Simulation summary

At the MACE-MPA-0 (machine-learned potential) level, ordered Mg₀.₅Zn₀.₅GeO₂ (Pm) (Pm-ordered, unlike-pair fraction 50%) shows a volume of 15.4 Å³ per atom.
At the PET-OMAD-S (machine-learned potential) level, RuTiSr₂O₆ (P4/mmm) ((001) biaxial strain, ε = -0.75%) shows a volume of 11.7 Å³ per atom.
According to GGA-PBEsol, Ni₂NbHf (P4/mmm) has a volume of 14.7 Å³ per atom.
According to PBE+D3(BJ), Re2WTiTe8 (Pm) (at 0.5 GPa) has a volume of 23.9 Å³ per atom.
According to rigid-ion Morse (force field), ordered Ba₀.₅Sr₀.₅Zr₀.₅Ti₀.₅O₃ (Pmmm) (P = 6 GPa) has a volume of 13.1 Å³ per atom.
At the PBE+D3(BJ) level, PtVS₂Se₂ (Pm) shows a volume of 18.7 Å³ per atom.
According to rSCAN, Sn₈AuPd (C222) ((010) biaxial strain, ε = -0.8%) has a volume of 24.6 Å³ per atom.
At the Stillinger-Weber (force field) level, ordered Hg₀.₅Zn₀.₅S₀.₅Te₀.₅ (R3m) (P = 6 GPa) shows a volume of 24.7 Å³ per atom.